Simulation summary

Hf4ZrTi2IrSi8 [Pm], Na substituting for Hf (site 3 of 4), 12.5% Na | LDA | N(E) within ~0.4 eV of EF 0.424 states/eV per atom
HfSiO [No. 129], point defect N_{O}, 1 in 8 | PBEsol | N(E) within ~0.4 eV of EF 0.152 states/eV per atom
InPd2Ca2 [No. 15] | LDA | N(E) within ~0.4 eV of EF 0.421 states/eV per atom
beta-SrSi2 [No. 141], neutral point defect V_{Si}, 30-atom cell | PBE | N(E) within ~0.4 eV of EF 0.343 states/eV per atom
Sn2CuAu [No. 146], neutral point defect V_{Cu} (site 2 of 3), 24-atom cell | SCAN | N(E) within ~0.4 eV of EF 0.359 states/eV per atom
Fe3MnN [No. 166] | PBEsol (remark: doubtful) | N(E) within ~0.4 eV of EF 1.264 states/eV per atom | spin polarisation in the vicinity of the Fermi level -9.84 %
La3Sn4 [P21/m] | PBE | N(E) within ~0.4 eV of EF 0.525 states/eV per atom
TiZrN2 [No. 166], neutral point defect N_{i}, 28-atom cell | PBE | N(E) within ~0.4 eV of EF 0.366 states/eV per atom
SnGeTe2 [No. 31] | LDA | N(E) within ~0.4 eV of EF 0.092 states/eV per atom
Al5GaTi6 [No. 12], neutral point defect Al_{Ti} (next to 6 Al, 2 Ga and 4 Ti), 36-atom cell | r2SCAN | N(E) within ~0.4 eV of EF 0.712 states/eV per atom
NbTaCN [No. 186], under -0.8% of biaxial strain in the (0001) plane | PBE (remark: doubtful: the average over energy may be far from the value at the Fermi level itself, and can even change the other way) | N(E) within ~0.4 eV of EF 0.297 states/eV per atom
Ta5Ti3C4 [No. 156], point defect Zr_{Ti} (site 3 of 3), 16.7% Zr | PBE | N(E) within ~0.4 eV of EF 0.620 states/eV per atom
B2 RuHf [No. 221] | PBEsol | N(E) within ~0.4 eV of EF 0.282 states/eV per atom
Co9Ta2Ti [No. 65] | PBEsol | N(E) within ~0.4 eV of EF 1.206 states/eV per atom
NbSe2, sheet, under +0.5% of biaxial strain in its plane | WC | N(E) within ~0.4 eV of EF 0.711 states/eV per atom
AuPd [No. 166], neutral point defect Pd_{Au}, 32-atom cell | rVV10 (remark: doubtful) | N(E) within ~0.4 eV of EF 0.727 states/eV per atom